First-principles data

At the r2SCAN meta-GGA level, Hf₆RuSb₂ [No. 189] shows a shear modulus of 66 GPa and a Young's modulus of 171 GPa.

At the r2SCAN meta-GGA level, TiV4W [F-43m] shows a shear modulus of 34 GPa and a Young's modulus of 98 GPa.

According to r2SCAN meta-GGA, La₃Ni₃Sn [No. 176] has a shear modulus of 19 GPa and a Young's modulus of 50 GPa.

According to r2SCAN+rVV10, ZrSn(BO3)2 [R-3] has a shear modulus of 47 GPa and a Young's modulus of 124 GPa.

According to r2SCAN meta-GGA, Ag₃₂Sc₃₁Zr [No. 229] has a shear modulus of 32 GPa and a Young's modulus of 86 GPa.

According to DFT (PBEsol), As₄MoTa₄ [No. 87] has a shear modulus of 81 GPa and a Young's modulus of 204 GPa.

According to r2SCAN meta-GGA, BNiTa [No. 63] has a shear modulus of 165 GPa and a Young's modulus of 412 GPa.

According to r2SCAN+U, CaCuO₂ [No. 123] has a shear modulus of 74 GPa and a Young's modulus of 189 GPa.

At the r2SCAN meta-GGA level, F₂O₆S₂Zn [No. 147] shows a shear modulus of 14 GPa and a Young's modulus of 31 GPa.

According to r2SCAN+U, Ca₂CrO₆W [No. 14] has a shear modulus of 89 GPa and a Young's modulus of 229 GPa.

At the r2SCAN meta-GGA level, Sc10Ga3Sb3 [Pmm2] shows a shear modulus of 59 GPa and a Young's modulus of 142 GPa.

At the r2SCAN meta-GGA level, Ag₂GeIn₂S₆ [No. 9] shows a shear modulus of 17 GPa and a Young's modulus of 45 GPa.

At the r2SCAN meta-GGA level, monoclinic gallium(III) sulfide [No. 9] shows a shear modulus of 27 GPa and a Young's modulus of 65 GPa.

At the r2SCAN meta-GGA level, KNa2P3O9 [P-1] shows a shear modulus of 17 GPa and a Young's modulus of 44 GPa.

At the r2SCAN meta-GGA level, CsCl-type CdY shows a shear modulus of 32 GPa and a Young's modulus of 82 GPa.

At the r2SCAN+rVV10 level, AsLa₂Si [No. 63] shows a shear modulus of 39 GPa and a Young's modulus of 97 GPa.

At the r2SCAN+rVV10 level, CdMgO₄Pb [No. 91] shows a shear modulus of 43 GPa and a Young's modulus of 117 GPa.

At the r2SCAN+rVV10 level, CuIn₃Sr₂ [No. 156] shows a shear modulus of 25 GPa and a Young's modulus of 62 GPa.

According to r2SCAN meta-GGA, GaOsSc₂ [No. 123] has a shear modulus of 72 GPa and a Young's modulus of 179 GPa.

According to r2SCAN meta-GGA, Ga₄NbO₈ [No. 12] has a shear modulus of 74 GPa and a Young's modulus of 192 GPa.

At the r2SCAN meta-GGA level, AlNbNi [No. 38] shows a shear modulus of 105 GPa and a Young's modulus of 264 GPa.

According to r2SCAN meta-GGA, Cu₂LuO₄ [No. 88] has a shear modulus of 76 GPa and a Young's modulus of 200 GPa.

At the r2SCAN meta-GGA level, Ca₂F₆Sr [No. 139] shows a shear modulus of 40 GPa and a Young's modulus of 103 GPa.

According to r2SCAN meta-GGA, Sc2AsSe [I41/amd] has a shear modulus of 59 GPa and a Young's modulus of 145 GPa.

According to DFT (PBEsol), Ba₂O₉V₅ [No. 123] has a shear modulus of 133 GPa and a Young's modulus of 328 GPa.

According to r2SCAN meta-GGA, SSe₅Y₆ [No. 12] has a shear modulus of 42 GPa and a Young's modulus of 107 GPa.

According to r2SCAN meta-GGA, lanthanum oxytelluride (La₂O₂Te) [No. 139] has a shear modulus of 36 GPa and a Young's modulus of 92 GPa.

According to r2SCAN+rVV10, CoGa11Se30 [P1] has a shear modulus of 15 GPa and a Young's modulus of 36 GPa.

At the r2SCAN+rVV10 level, GaNZr₃ [No. 63] shows a shear modulus of 99 GPa and a Young's modulus of 246 GPa.

At the r2SCAN meta-GGA level, Cr₂O₆Pd [No. 58] shows a shear modulus of 88 GPa and a Young's modulus of 226 GPa.

At the DFT-LDA level, CdN₂Ti₃ [No. 194] shows a shear modulus of 111 GPa and a Young's modulus of 277 GPa.

At the DFT (PBEsol) level, N₈Zr₇ [No. 2] shows a shear modulus of 155 GPa and a Young's modulus of 382 GPa.